Calculated properties

| Compound | Space group | System | Method | Remark | Result |
|---|---|---|---|---|---|
| Nb | Im-3m | free-standing 1.15 nm thick (111) film, 12 atomic layers, 300 K, current along [10-1], by projection on atomic spheres | r²SCAN | magnetic here, unlike the bulk, perhaps spuriously; functionals differ widely on its moments | layer-resolved ballistic conductance fraction (layer 1 from the top) 8.7 %; layer-resolved ballistic conductance fraction (layer 2 from the top) 10.4 %; layer-resolved ballistic conductance fraction (layer 3 from the top) 6.5 %; layer-resolved ballistic conductance fraction (layer 4 from the top) 7.7 %; layer-resolved ballistic conductance fraction (layer 5 from the top) 9.3 %; layer-resolved ballistic conductance fraction (layer 6 from the top) 7.5 % |
| α-quartz SiO2 | P3221 | Au on Si's site, net spin 2 μB at charge +1 and 1 μB at charge 0 | DD-r²SCAN | such values missed their lab check | reorganisation energy λ for q = +1, starting at the q = 0 equilibrium geometry 1.21 eV; Huang–Rhys factor for lattice relaxation after the charge-state change 0 → +1, evaluated in charge state +1 48; effective phonon energy ħΩ in charge state +1, along the +1/0 configuration coordinate 19 meV; reorganisation energy λ for q = 0, starting at the q = +1 equilibrium geometry 1.33 eV; Huang–Rhys factor for lattice relaxation after the charge-state change +1 → 0, evaluated in charge state 0 49; effective phonon energy ħΩ in charge state 0, along the +1/0 configuration coordinate 22 meV |
| vapor-phase exchange reaction of TaF5 with SiH3N(CH3)2 yielding Ta(N(CH3)2)F4 and SiH3F | - | - | ωB97M-V//ωB97X-D3(BJ) | not checked against measurements | ΔH_rxn at 298 K -28.0 kJ mol⁻¹; Gibbs free energy of reaction at 100 °C and 1 bar -27.2 kJ mol⁻¹; Gibbs free energy of reaction at 200 °C and 1 bar -26.5 kJ mol⁻¹; Gibbs free energy of reaction at 300 °C and 1 bar -25.8 kJ mol⁻¹; Gibbs free energy of reaction at 400 °C and 1 bar -24.9 kJ mol⁻¹ |
| O_i in a-In-Ga-Zn-O (In:Ga:Zn = 1:3:6) | - | at a site where it rests at charge 0 as a peroxide ion, with O bonded to Zn at 1.92 Å, Zn at 1.95 Å, Zn at 2.24 Å, and O bonded to Zn at 1.98 Å, Zn at 2.10 Å | HISS | a learned potential made the glass; not checked against measurements, and a related check on crystals missed; one site in one model; includes a lasting rearrangement of the glass | trap depth Ec − Et (0/2−) 1.40 eV; trap level Et − Ev (0/2−) 2.37 eV |
| dissociative electron attachment to gas-phase RuCl2(CO)3 yielding Cl⁻ and RuCl(CO)3 | - | - | B2GP-PLYP-D3(BJ)//ωB97X-D3(BJ) | not checked against measurements | thermochemical onset at 0 K -0.49 eV |
| reaction Ir(CH2CHCHCH2)Cp(g) + 9 NH3(g) → Ir(s) + 9 HCN(g) + 29/2 H2(g) | - | - | ωB97M-V with measured sublimation enthalpies | this method missed its lab check | reaction enthalpy at 298 K 15.00 eV |
| α-Al2O3 | - | Li at the Al position, in its lowest form at each charge | DD-r²SCAN | the supercell may bias an open shell's anisotropy; not checked against measurements | lowest principal value of the force dipole tensor at defect charge q = -1, Fermi level at the top of the valence band (positive when it dilates the crystal) 0.8 eV; middle principal elastic dipole moment at charge -1, Fermi level at VBM (sign convention: positive expands the crystal) 10.0 eV; highest principal component of the elastic dipole tensor, P_max (charge state -1, Fermi level at the valence band maximum, positive for expansion of the host) 10.6 eV |
| m-HfO2 | - | complex of Lu at the Hf position and Si at the Hf position, charge -1, C1 symmetry, local vibrational mode: the highest of 2, mainly a stretch of O-Si | RPBE at r²SCAN's lattice | its lab check passed, but had no case like this | harmonic frequency ω 949 cm⁻¹ |
| amorphous indium zinc oxide with an atomic In:Zn ratio of 5:1 | - | O atom (bonded to 2 In and 2 Zn; 2.93 Å from the defect) at an O vacancy (charge 0; the missing O was bonded to 4 In; nearest metals In at 2.1 Å, In at 2.2 Å, In at 2.6 Å, In at 2.7 Å and Zn at 3.3 Å) | HSE06 on r²SCAN geometries | such values missed their lab check; a learned potential made the glass; the structure isn't a minimum in HSE06 | ¹⁷O quadrupole coupling constant (C_Q) 1.90 MHz |
| a-SiOCN containing 11 at.% H (Si40O40N18C10H14 cell) | - | reaction Si-N + NH3 → Si-NH2 + H-N of one molecule with one Si-N bond, at one 1.77 Å bond picked as typical, with the attacked Si bonded to 1 O, 2 N and 1 C, and the leaving N to 3 Si at angles of 107° and 122° to the bond | transition-state theory on r²SCAN+rVV10 | not checked against measurements; the glass is a bond-switching model; other bonds change too; leaves out any barrier to the bond's final parting; no tunnelling or back reaction | base-10 logarithm of the per-bond reaction rate in s⁻¹ under equilibrium with the gas phase (p = 1 bar, T = 400 °C) -22.2; base-10 logarithm of the per-bond reaction rate in s⁻¹ under equilibrium with the gas phase (p = 1 bar, T = 900 °C) -10.7 |
| otherwise H-covered Si(001) with a (2×1) reconstruction | - | reaction H* + Br* → HBr(g) (recombinative desorption) at neighbouring atoms of two dimers in one row (Si-H and Ge-Br), 2.36 nm² cell | r²SCAN+rVV10 | not checked against measurements | reaction energy with products at infinite separation 2.87 eV |
| conversion of Al(N(CH3)2)3 and RuF5 into Al(N(CH3)2)3F and RuF4 (all adsorbed) on the aluminum-terminated (100) face of RuAl | - | - | r²SCAN+rVV10//rev-vdW-DF2 | the same calculation in rev-vdW-DF2 missed its lab check; the saddle has no imaginary mode on a rigid slab; further bonds break past the saddle | Ea relative to separately adsorbed reactants 0.01 eV |
| bare (110) face of molybdenum | - | bis(ethylcyclopentadienyl)ruthenium adsorbed, 1.12 nm² cell | RPBE//r²SCAN+rVV10 | not checked against measurements; the adsorbed molecule has a nearly broken bond | energy of molecular adsorption, with negative values meaning bound 0.01 eV |
| reaction Ru(dmbd)(CO)* → Ru(dmbd)* + CO* on Ru(0001) | - | dmbd: 2,3-dimethylbutadiene | RPBE//rev-vdW-DF2 | the top lies below the separated reactants or products | activation energy from the adsorbed reactant -0.20 eV |
| the reaction cyclo[CH(SiCl2)CHCHCHCH]* → cyclo[CH(SiCl)CHCHCHCH]* + Cl* on Si-terminated PtSi(011) (axes b < a < c) | - | - | r²SCAN+rVV10//rev-vdW-DF2 | the same calculation in rev-vdW-DF2 missed its lab check | activation energy from the adsorbed reactant 0.49 eV |
| gas-phase reaction Si(CH3)3(N(CH3)2) + Si(NH2)(OSiH3)3 → Si(CH3)3(NH2) + Si(OSiH3)3(N(CH3)2) | - | second reactant: a molecular model of an amino group on oxide; surface modeled: silicon oxynitride | PBE0-D3(BJ)//ωB97X-D3(BJ) | not checked against measurements; part of the path wasn't followed, so the barrier may be higher | enthalpy of the singlet transition state relative to the separated reactants at 298 K 74.6 kJ mol⁻¹ |
| w-AlN | - | K_i migration, path: the lowest for long-range travel within one plane, charge +1 | HSE06 | depends on the cell's size; a rival form or path lies close; not checked against measurements | migration volume ΔVm = ∂Em/∂P 4.4 Å3; strain derivative of the migration barrier for biaxial strain in the (001) plane (tensile positive) -281 meV/%; min. dE_m/dε over orientations (uniaxial stress ∥ [100], tensile ε > 0) -105 meV/%; (∂Em/∂ε)_max over orientations, uniaxial stress along [100], tension positive -89 meV/% |
| tetragonal PbTiO3 | P4mm | Sn on Pb's site | HSE06 | the host's gap is unsure | trap level Et − Ev (2+/0) 1.01 eV; trap depth Ec − Et (2+/0) 2.13 eV |
| bare Cu(111) | - | band of the C-C stretch of CH bonded to two C (mixed with the C-C stretch of CH bonded to two C and Cu; the 2nd highest in wavenumber of 3 such; one mode per cell) at the reacting site after the step aniline → NHPh* + H* (aniline dissociates at a bond to H), 0.9 nm² cell | rev-vdW-DF2 | such values missed their lab check in r2SCAN+rVV10; the product may have lower forms | harmonic frequency ω 1337 cm⁻¹ |
| In-doped Si3Ge (P-4m2, 2.08% of Si sites substituted, 7.5×10²⁰ cm⁻³) | - | ordered alloy, periodic array of neutral dopants, site beside 2 Si and 2 Ge, at the undoped r2SCAN lattice, site symmetry mm2, no spin-orbit coupling | HSE06 on r²SCAN geometries | this method missed its lab check; another form is close in energy, and other methods may prefer it | optical effective mass of the valence-band holes 0.360 m₀; ħω_p 1.70 eV |
| amorphous Ga-Zn oxide (Ga:Zn = 1:1) | - | O atom (bonded to 3 Ga; 3.57 Å from the defect) at interstitial H (charge +1; as a hydroxyl; nearest metals Ga at 2.3 Å, Zn at 2.3 Å, Ga at 2.4 Å, Ga at 2.6 Å and Zn at 2.8 Å) | r²SCAN | such values missed their lab check; a learned potential made the glass | ¹⁷O quadrupole coupling constant (C_Q) 6.03 MHz; ηQ 0.39 |
| Ni/Si-terminated NiSi(010) with one Si atom 3.3 Å below the surface replaced by Al | - | axes b < a < c | rev-vdW-DF2 | run without spin, though it may be magnetic | z(Al) − z(top atoms of clean surface) -3.27 Å; shift of Al from its lattice site 0.08 Å; distance between Al and the closest Ni atom 2.37 Å; distance between Al and the closest Si atom 2.70 Å; Bader net atomic charge Q(Al) 1.77 e; maximal displacement magnitude among host atoms 0.15 Å |
| La2RhSi3 | P6/mmm | r2SCAN structure | r²SCAN + Boltzmann transport with a constant mean free path | this method missed its lab check; the bands' parts of the mean Hall coefficient nearly cancel, so unequal scattering could change even its sign | apparent carrier concentration from the magnitude of the mean Hall coefficient at 295 K 1.05 ×10²² cm⁻³; 295 K Hall mobility per nm of MFP 1.91 cm² V⁻¹ s⁻¹ |
| MoO(OH)Cl2* → MoO2Cl2* + H* on the Mo/N-terminated β-Mo2N(001) surface | - | - | rev-vdW-DF2 | - | length of the breaking O-H bond in the transition state 1.31 Å; ν‡ (magnitude of the imaginary frequency, fixed slab) 1467 cm⁻¹; net Bader charge on the adsorbate in the activated complex -1.23 e; zero-point energy correction to the forward activation energy -0.14 eV |